RuFeNiMgO6 (space group R3, no. 146) was studied in HSE06, where its theoretical band gap equals 2.16 eV. Within r²SCAN+U, Gd2Ni2O5 (space group P21/m) is found to have a volume of 12.0 Å³/atom. W2Cr3O15 (space group I-4, no. 82) (start: HSE06) was studied in derived from G₀W₀@HSE06, where its widening of HSE06's gap by G0W0 equals 1.01 eV. Within r²SCAN+U, CrMoO4 (space group Cmmm) is found to have a density of 5.54 g/cm³ and an energy above competing phases of -13 meV/atom.